First-principles data

cobalt metal (Co) [P63/mmc], interstitial P diffusion, ferromagnetic, highest transition state on the 3D diffusion path, P with 9 Co neighbors | RPBE | energy ħω of the lower of the two P modes transverse to the diffusion path (frozen lattice) 65 meV | higher vibrational energy ħω of P perpendicular to the migration path (host atoms fixed) 65 meV